Computed values

amorphous In-Ga-Zn oxide (In:Ga:Zn = 5:1:3), O atom (bonded to 1 In, 1 Ga and 1 Zn; to 1 In, 1 Ga and 2 Zn without the defect; 2.89 Å from the defect) at an O vacancy (charge +2; the missing O was bonded to 2 In and 2 Zn; nearest metals Zn at 2.3 Å, In at 2.6 Å, Zn at 2.8 Å, In at 2.8 Å and Ga at 3.1 Å) / r²SCAN (remark: not checked against measurements; a learned potential made the glass; includes a lasting rearrangement of the glass; without the cell's charged background, about 0.2 eV higher per unit of positive charge; with the core hole its sign may differ) / initial-state O 1s core-level binding energy shift relative to the O average in the defect-free film -0.14 eV / defect-induced initial-state shift in the O 1s binding energy of the same atom -0.40 eV
amorphous 4:2:3 indium-gallium-zinc oxide, O atom (neighbours Zn at 2.09 Å (which has 3 O), In at 2.12 Å (5 O), In at 2.15 Å (6 O), In at 2.20 Å (6 O); 2.58 Å from the defect) at an O vacancy holding one H (charge +1; as H on metal; the missing O was bonded to 1 In, 1 Ga and 2 Zn; nearest metals Zn at 1.8 Å, Zn at 2.1 Å, In at 2.5 Å, Ga at 2.9 Å and Zn at 3.4 Å) / r²SCAN (remark: not checked against measurements; a learned potential made the glass; without the cell's charged background, about 0.2 eV higher per unit of positive charge; with the core hole its sign may differ) / initial-state O 1s core-level binding energy shift relative to the O average in the defect-free film 0.42 eV / defect-induced initial-state shift in the O 1s binding energy of the same atom 0.35 eV
amorphous InGaZnO4 with a low mass density of 5.24 g cm⁻³, O atom (bonded to 1 In and 3 Zn; 3.22 Å from the defect) at interstitial H (charge +1; as a hydroxyl; nearest metals In at 2.6 Å, In at 2.7 Å, In at 2.7 Å, Zn at 2.7 Å and Zn at 3.6 Å) / r²SCAN (remark: not checked against measurements; a learned potential made the glass; without the cell's charged background, about 0.2 eV higher per unit of positive charge; with the core hole its sign may differ) / initial-state O 1s core-level binding energy shift relative to the O average in the defect-free film 0.58 eV / defect-induced initial-state shift in the O 1s binding energy of the same atom 0.20 eV
amorphous 3:1:2 indium-gallium-zinc oxide, O atom (bonded to 2 In and 1 Zn; 1.67 Å from the defect) at interstitial H (charge +1; as a hydroxyl; nearest metals Zn at 2.3 Å, Zn at 2.3 Å, In at 2.6 Å, In at 2.9 Å and In at 3.0 Å) / r²SCAN (remark: not checked against measurements; a learned potential made the glass; without the cell's charged background, about 0.2 eV higher per unit of positive charge; with the core hole its sign may differ) / initial-state O 1s core-level binding energy shift relative to the O average in the defect-free film 0.31 eV / defect-induced initial-state shift in the O 1s binding energy of the same atom 0.49 eV
amorphous 1:3:6 indium-gallium-zinc oxide, O atom (bonded to 1 Ga and 3 Zn; 3.32 Å from the defect) at an O vacancy holding two H (charge 0; as two H on metals; the missing O was bonded to 1 Ga and 3 Zn; nearest metals Ga at 1.9 Å, Zn at 2.0 Å, Zn at 2.0 Å, Zn at 2.3 Å and Ga at 3.4 Å) / r²SCAN (remark: not checked against measurements; a learned potential made the glass; with the core hole its sign may differ) / initial-state O 1s core-level binding energy shift relative to the O average in the defect-free film 0.40 eV / defect-induced initial-state shift in the O 1s binding energy of the same atom 0.13 eV
amorphous In-Zn oxide (In:Zn = 1:3), O atom (bonded to 2 In and 2 Zn; 3.12 Å from the defect) at an O vacancy (charge +2; the missing O was bonded to 3 In and 1 Zn; nearest metals Zn at 1.7 Å, In at 2.6 Å, In at 2.7 Å, In at 2.8 Å and Zn at 3.2 Å) / r²SCAN (remark: not checked against measurements; a learned potential made the glass; includes a lasting rearrangement of the glass; without the cell's charged background, about 0.2 eV higher per unit of positive charge; with the core hole its sign may differ) / initial-state O 1s core-level binding energy shift relative to the O average in the defect-free film 0.36 eV / defect-induced initial-state shift in the O 1s binding energy of the same atom 0.27 eV
amorphous 1:1:4 indium-gallium-zinc oxide, O atom (bonded to 1 In and 3 Zn; 2.73 Å from the defect) at interstitial H (charge -1; as H on metal; nearest metals Ga at 1.6 Å, In at 2.2 Å, Zn at 2.5 Å, In at 3.4 Å and Ga at 3.5 Å) / r²SCAN (remark: not checked against measurements; a learned potential made the glass; usually not the lowest form at this charge; includes a lasting rearrangement of the glass; without the cell's charged background, about 0.2 eV higher per unit of positive charge; with the core hole its sign may differ) / initial-state O 1s core-level binding energy shift relative to the O average in the defect-free film 0.06 eV / defect-induced initial-state shift in the O 1s binding energy of the same atom -0.13 eV
amorphous-phase In2O3, O atom (bonded to 4 In; 3.37 Å from the defect) at an O vacancy holding one H (charge +1; as H on metal; the missing O was bonded to 3 In; nearest metals In at 1.9 Å, In at 2.0 Å, In at 2.9 Å, In at 3.6 Å and In at 3.7 Å) / r²SCAN (remark: not checked against measurements; a learned potential made the glass; without the cell's charged background, about 0.2 eV higher per unit of positive charge; with the core hole its sign may differ) / initial-state O 1s core-level binding energy shift relative to the O average in the defect-free film 0.02 eV / defect-induced initial-state shift in the O 1s binding energy of the same atom -0.07 eV